With r2SCAN+rVV10, we obtain for a surface Hf atom (bonded to 6 O, and to C of the adsorbate; 1.4 Å below the adsorbate-free surface's top heavy atom) beside intact adsorbed Pt(MeCp)Me3 on bare m-HfO2(-111) surface (θ = 0.76 nm⁻²) a smallest bonded Hf–O distance of 2.06 Å, a max. Hf-O bond distance of 2.14 Å and a length of the Hf-C bond to the adsorbed species of 2.89 Å.